formula & space group & functional & calculated fundamental gap at the DD-RSH-CAM level [eV] & experiment \\
\hline
zinc-blende MgSe & F-43m & DD-RSH-CAM & 4.55 & band gap = 4.0 eV (zincblende) \\
Zn2GeSiN4 & P21 & DD-RSH-CAM & 4.84 & - \\
Ba(BrO3)2·H2O & C2/c & DD-RSH-CAM & 8.35 & - \\
Tl$_2$SnCl$_6$ & Fm$\bar{3}$m & DD-RSH-CAM & 5.21 & - \\
BeAl2SiN4 & Pc & DD-RSH-CAM & 7.47 & - \\
Tl$_2$Mg(CO$_3$)$_2$ & R$\bar{3}$ & DD-RSH-CAM & 4.62 & - \\
rutile SnO$_2$ & - & DD-RSH-CAM & 3.81 & band gap = 3.6 eV (bulk) \\
GaN & - & DD-RSH-CAM & 3.69 & band gap = 3.5 eV (wurtzite, 300 K) \\